First-principles data

At the rev-vdW-DF2 level, the band of the C-H stretch of CH bonded to two C and Ru (5 modes per cell) at the reacting site before the step O-Ru(C5H5)(CO)2* + H2O → O-Ru(OH)(CO)2* + CpH (earlier: RuCpEt(CO)2 binds at O-H and loses Et as C2H6) on α-cristobalite SiO2(101) with 4.9 single silanols per nm² (1.6 nm² cell) (remark: not checked against measurements) shows an IIR per cell (E ⊥ surface) of 7.0 km/mol.